Simulation summary

Within MACE-MPA-0 (machine-learned potential), Ni4CoAu2In3 in Pm is found to have an elastic Debye temperature θ_D of 203.1 K.